Simulation summary

- an extra Sn atom in hydrogenated amorphous silicon carbonitride (SiCN:H) with 21% H, charge 0, mean over cells: r2SCAN+rVV10 on r2SCAN geometries (remark: not checked against measurements; the glass is a bond-switching model; the guest binds to a flaw of the glass in some cells; a lower path may be missing; the glass settles at the lowest site, which raises the barrier) migration barrier over 10 Å from the lowest-energy site 3.36 eV